DFT results

Task: estimate the RPBE result for H diffusion in the Mo bulk (remark: the same calculation in r2SCAN missed its lab check).
Answer: ΔEm, H interstitial 0.16 eV